Simulation summary

1. Ce2Rh2Ga (space group C2/c): r²SCAN log-log slope of magnetic moment versus volume 2.01, bulk modulus (K) 85.4 GPa